| formula | symmetry | system | theory | (0/2+) transition level above the valence band [eV] | (0/2+) transition level below the conduction band [eV] |
|---|---|---|---|---|---|
| AcSF | P4/nmm | interstitial S | DFT-HSE06 | 0.87 | 2.05 |